Simulation summary

monoclinic SrCa(CO$_3$)$_2$ (C2/c) by r2SCAN meta-GGA → pressure derivative of the band gap 15.4 meV/GPa, theoretical band-gap deformation potential dE_g/d ln V -1.10 eV, theoretical volume deformation potential of the minimum direct band gap -1.00 eV, bulk modulus (K) 71.5 GPa
tetragonal MgTi$_2$Co$_3$ (P4/mmm) by r2SCAN meta-GGA → real part ε$_1$ of the complex permittivity for 633 nm light 13, ε″(633 nm) 23
monoclinic Li$_4$TlSbO$_6$ (C2) by r2SCAN meta-GGA → energy separation ΔE to the next valence band 0.04 eV
tetragonal La$_5$Al$_4$Br$_4$ (I4/mcm) by r2SCAN+rVV10 → d$_{NN}$(Al–Al) 2.65 Å, NN La–Br separation 3.14 Å
La2Pt2Ga (Cmmm) by r2SCAN meta-GGA → magnitude of the Ga quadrupole coupling constant 38.2 MHz, highest Ga NQR frequency 19.3 MHz
monoclinic C$_6$H$_8$Cl$_2$N$_4$S$_2$ (P2$_1$/c) by r2SCAN+rVV10 → Pugh's ratio B/G 2.18, longitudinal sound velocity 4.00 km s⁻¹, v$_t$ 2.13 km s⁻¹, mean sound speed 2.38 km s⁻¹, Θ$_D$ 315 K, minimum lattice thermal conductivity 0.91 W/m-K
hexagonal Y$_3$CoGa$_3$Sn$_2$ (P$\bar{6}$2m) by r2SCAN meta-GGA → CIELAB lightness 78, CIE 1976 a* coordinate 0.00, color parameter b* -2, C*$_{ab}$ 2
trigonal Ni$_2$GaAl$_2$ (P$\bar{3}$m1) by r2SCAN meta-GGA → mean imaginary dielectric constant ε₂ due to interband transitions at wavelengths of 800 to 2500 nm 15
FrPbCl3 (P4/mbm) by r2SCAN shifted to the HSE06 gap + spin-orbit coupling → theoretical offset of the absorption onset above the band gap 0.09 eV, energy at which direct absorption first reaches 10 per micrometre 3.26 eV, optical absorption coefficient for vertical transitions at a wavelength of 589 nm 2.2 per μm, ideal solar cell efficiency for a 0.5 μm thick absorber with direct absorption only 23.3 %
FePdPtZn (I-4m2) by r2SCAN meta-GGA → number of electrons in occupied 3d states per Zn atom 10, occupied Zn 3d band center relative to the Fermi level -7.63 eV
Au3Sn2Ge (Cmc21) by r2SCAN meta-GGA → number of electrons in occupied 4s states per Ge atom 1.7, occupied Ge 4s band center relative to the Fermi level -8.32 eV, number of electrons in occupied 4p states per Ge atom 2.8, occupied Ge 4p band center relative to the Fermi level -3.53 eV
orthorhombic Zr$_3$NiIr$_2$Zn$_2$Al (Amm2) by r2SCAN meta-GGA → mean net atomic charge of Zr from Bader analysis 1.66 e, mean net atomic charge of Ni from Bader analysis -1.60 e, mean net atomic charge of Ir from Bader analysis -2.27 e, mean net atomic charge of Zn from Bader analysis -0.15 e, mean net atomic charge of Al from Bader analysis 1.46 e
C30H30N4O8 (P-1) by r2SCAN+rVV10 → effective mass of electrons at an angle of 5° to the crystallographic a axis 2.2 mₑ, electron effective mass m$_e$* at 11° to [01$\bar{1}$] 4.5 mₑ, electron effective mass m$_e$* at 12° to [1$\bar{1}$$\bar{1}$] 31 mₑ
C9H12O3S (P21) by r2SCAN+rVV10 → electron effective mass m$_e$* at 2° to [101] 2.1 mₑ, effective electron mass in the b direction 2.2 mₑ, electron effective mass m$_e$* at 21° to [10$\bar{1}$] 3.6 mₑ
trigonal Ba$_2$CaBi$_2$ (P$\bar{3}$m1) by r2SCAN shifted to the HSE06 gap + spin-orbit coupling → refractive index at 589 nm (E ⊥ c) 3.53, real part of the refractive index for E ∥ c at 589 nm 3.58
monoclinic RaFeF$_6$ (C2/m) by r2SCAN+U → fully spin-polarised energy range at the top of the valence band 0.95 eV, opposite-spin conduction band edge above the CBM 1.86 eV